diamond cubic Si (Fd-3m), Se on Si's site, charge +1, spin 1/2, about Td symmetry, nucleus: Si with 4 Si at 2.34 to 2.36 Å, 2.34 Å from the atom with the most spin, mean of 12 alike | r2SCAN on HSE06 geometries (remark: the isotropic part lacks core polarization) | Si-29 contact hyperfine constant 6.05 MHz | anisotropic ²⁹Si hyperfine constant b (A∥ = a + 2b) 0.36 MHz